Q: What does optB86b-vdW give for a bilayer of α-In2Se3-type Ga2Se3 (fourfold side down) in AbBcA AbBcA stacking (sites lettered from the bottom, anions in capitals) (remark: not checked against measurements; rough, as the gap is nearly or fully closed; sensitive to the choice of valence shells)?
A: The energy relative to AbBcA BcCaB stacking is 85.55 meV per unit cell and the interlayer distance between facing atomic planes is 3.846 Å.

Task: estimate the HSE06 (relaxed in HSE06) result for a-InGaZnO4 (cooled at 270 K/ps) with interstitial H (remark: a learned potential made the glass; not checked against measurements; the RPA puts such levels lower in energy; some of its traps are shallow in r2SCAN, and may ionise in a larger cell).
Answer: SD over samples of the (+1/-1) charge-transition level between the most stable sites of each charge 0.24 eV

Q: What does HSE06-D3(BJ)//r²SCAN+rVV10 give for the reaction O-H* + MoF6 → O-MoF5* + HF at a full inhibitor layer of bis(dimethylamino)dimethylsilane (bound by SiMe2(NMe2)2 + H* → SiC4H12N* + C2H7N; 2.1 per nm²), less one molecule per cell, on non-crystalline SiO2 with 4.1 surface OH groups per square nanometer (1.45 nm² cell) (remark: not checked against measurements; one patch of a glass that a learned potential made; the reference layer relaxed to a lower form; the slab has a lower form)?
A: The apparent activation energy relative to the separated reactants is 0.75 eV, the final-state energy with products adsorbed, relative to reactants at infinite separation is -0.24 eV and the energy of the separated products relative to the separated reactants is 0.05 eV.

Task: estimate the HSE06 ΔSCF on r²SCAN+rVV10 geometries result for a C atom (in C2H4; bonded to 2 H and C, and to N of the surface) of reacted C2H4 (inserted into a surface Si-N bond) on amorphous Si3N4 with NH2 and NH surface densities of 4.3 and 4.3 nm⁻², respectively (coverage 0.86 per nm²) (remark: its lab check passed, but had no case like this; one small patch, and a learned potential made the glass; the surface is metastable, as it has a lower form; other products may be lower).
Answer: C 1s binding energy (referenced to the vacuum level of the adsorbate-free surface, calibrated to one measured line) 289.09 eV

Q: What does optB88-vdW//rev-vdW-DF2 give for SiCl4 adsorbed on Si-terminated PtSi(011) (axes b < a < c) precovered with 15.8 Si per nm² (1.58 nm² cell) (remark: the same calculation in rev-vdW-DF2 missed its lab check on clean surfaces; the search may have missed a lower arrangement of the layer)?
A: The binding energy to the surface (negative if bound) is -0.56 eV and the weakening of adsorption relative to the clean surface (positive if weaker) is -0.05 eV.

Task: estimate the r²SCAN on HSE06 geometries result for indium replacing hafnium in baddeleyite-type hafnium oxide (charge 0, spin 1/2, about C1 symmetry, nucleus: Hf with 7 O at 2.03 to 2.27 Å, 4.68 Å from the atom with the most spin) (remark: a lower, rearranged state exists; the isotropic part lacks core polarization).
Answer: isotropic hyperfine coupling constant of ¹⁷⁷Hf 8.80 MHz and axial hyperfine constant b of hafnium-177 with A∥ = a + 2b 0.98 MHz

Task: estimate the HSE06 hybrid DFT result for a vacancy of Hf in HfSiO4 (I41/amd) (charge -3, spin 1/2, about Cs symmetry, nucleus: Hf with 8 O at 1.96 to 2.36 Å, 2.35 Å from the atom with the most spin) (remark: this charge is never the stable one).
Answer: local spin population from Voronoi analysis -0.009 electrons, PAW-sphere p spin population of the atom -0.001 electrons and d contribution to the site's PAW-sphere spin magnetisation -0.008 electrons

Task: estimate the rev-vdW-DF2 result for the reaction Co(tmeda)Cl2* + SiI3* → Co(tmeda)Cl* + SiClI3* on Si-terminated CoSi2(111) (tmeda: tetramethylethylenediamine) (remark: this method missed its lab check; close to its periodic image, so may depend on the cell's size; the path may rise further; the barrier may be far too high, as the path may not begin at the reactant's lowest pose; only an estimate, as no saddle converged).
Answer: transition-state energy relative to the separately adsorbed reactants 1.38 eV

Task: estimate the optB88-vdW//rev-vdW-DF2 result for the reaction AlH(N(CH3)2)* → AlH* + N(CH3)2* on Al-terminated θ-CuAl2(001) (remark: the same calculation in rev-vdW-DF2 missed its lab check; the surface itself rearranges).
Answer: transition-state energy relative to the adsorbed reactant 0.99 eV

Task: estimate the HSE06 ΔSCF on r²SCAN+rVV10 geometries result for an N atom (bonded to O and Co, and to Si of the surface) of intact adsorbed Co(CO)3(NO) on clean Si(100)-p(2×2) with buckled dimers (coverage 0.85 per nm²) (remark: its lab check passed, but had no case like this; less sure, as electrons probably drifted into a level that the hole pulls down).
Answer: N 1s binding energy (referenced to the vacuum level of the adsorbate-free surface, calibrated to one measured line) 402.96 eV

Q: What does r2SCAN meta-GGA give for an In atom (bonded to 5 O and 1 H; to 6 O without the defect; 2.14 Å from the defect) at an O vacancy holding two H (charge 0; as two H on metals; the missing O was bonded to 3 In and 1 Zn; nearest metals In at 2.0 Å, In at 2.2 Å, In at 2.3 Å, Zn at 3.1 Å and Ga at 3.6 Å) in amorphous oxide with a metal composition of In:Ga:Zn = 2:1:1 (remark: such values missed their lab check, which had only other elements; a learned potential made the glass; the sign means little, as η is near 1)?
A: The ¹¹⁵In NQCC (C_Q) is 182 MHz and the ηQ is 0.91.

Task: estimate the PBE0-D3(BJ)//ωB97X-D3(BJ) result for the gas-phase dissociative electron attachment e⁻ + SiH2(NMe2) → SiH2 + NMe2⁻ (remark: not checked against measurements).
Answer: minimum energy thermochemically required for the reaction at 0 K 2.67 eV